DFT-PBEsol gives ZrVSn (P4/nmm, no. 129) a DOS within ~0.2 eV of EF of 0.526 states/eV per atom, an elastic stiffness c11 of 149.5 GPa, an elastic stiffness c12 of 151.6 GPa, an elastic stiffness c13 of 100.7 GPa, an elastic stiffness c33 of 225.9 GPa and an elastic stiffness c44 of 68.55 GPa.

vdW-DF-cx predicts that TaCuAl (P-62m) (on the lattice of TaIrAl) has a DOS within ~0.2 eV of EF of 0.760 states/eV per atom.

r2SCAN+rVV10 predicts that VFeB2 (Amm2) (at 10 GPa) has a DOS within ~0.2 eV of EF of 0.425 states/eV per atom, an avg. Fermi velocity vF of 3.426 10⁵ m/s, a spin polarization near EF of -4.27 % and a maximum local spin moment of 1.952 μ_B.

hybrid DFT (HSE06) predicts that BaMgIn3 (I-4m2, no. 119) (+0.5% (001) biaxial strain) has a DOS within ~0.2 eV of EF of 0.275 states/eV per atom, a strain energy of 0.411 meV per atom and a ⟨σ∥⟩ (tension positive) of 0.381 GPa.